Q: What does PBEsol+DMFT give for Sr2Ru2CP2 (C2/m) (on the lattice of Sr2Fe2CP2)?
A: The largest lasting moment of a d shell in the paramagnet is 0.051 μB, the largest instantaneous moment of a d shell is 1.461 μB and the mass enhancement of the quasiparticles is 1.057.

Q: What does r2SCAN give for In5N2Sb3 (Imm2) (P = 1 GPa)?
A: The longest distance from In to its first shell of neighbours is 3.396 Å and the change in volume is -1.614 %.

Task: estimate the PBEsol result for CdMgS2 (P3m1) (remark: without LO-TO splitting).
Answer: top optical phonon 328 cm⁻¹

Q: What does HSE06 give for WTaB (P4/mbm)?
A: The density of states within about 0.4 eV of the Fermi level is 0.308 states/eV per atom, the shear modulus (Hill average) is 197.4 GPa, the Young's modulus (Hill average) is 486.6 GPa, the elastic constant C11 is 578.8 GPa, the elastic constant C12 is 127.3 GPa and the elastic constant C13 is 198.0 GPa.

Task: estimate the HSE06 result for Mg2SnZnO4 (P2/m) (at 16 GPa).
Answer: calculated smallest direct gap 1.601 eV and hole mass (harmonic mean over directions) 0.696 m_e

Q: What does r2SCAN+D3(BJ) give for Nb2PtS4Se2 (C2/m)?
A: The lattice constant a is 12.17 Å, the lattice constant b is 3.308 Å, the lattice constant c is 9.936 Å, the density is 6.110 g/cm³, the mean distance to the nearest neighbour is 2.424 Å and the β of the conventional cell is 115.0 °.

Q: What does r2SCAN give for Al2Au2SeS3 (C2)?
A: The volume is 21.8 Å³ per atom.

Q: What does r2SCAN give for AlSc4AgSe8 (P-42m) (uniaxial strain ε = +2.4% along [100])?
A: The hole mass (harmonic mean over directions) is 1.306 m_e, the energy relative to the unstrained cell is 0.910 meV/atom and the uniaxial stress, positive in tension is 0.456 GPa.